Formula	System	Functional	Remark	O 1s binding energy shift in the initial-state approximation, relative to the O mean in the pristine film [eV]	O 1s binding energy shift in the initial-state approximation, relative to the same atom without the defect [eV]
amorphous InGaZnO4 of low density (4.75 g/cm³)	O atom (bonded to 3 In and 1 Zn; 2.71 Å from the defect) at an O vacancy holding one H (charge +1; as H on metal; the missing O was bonded to 2 In and 1 Zn; nearest metals In at 1.7 Å, In at 2.4 Å, Ga at 3.1 Å, Zn at 3.3 Å and In at 3.6 Å)	r²SCAN	not checked against measurements; a learned potential made the glass; without the cell's charged background, about 0.2 eV higher per unit of positive charge; with the core hole its sign may differ	0.10	-0.21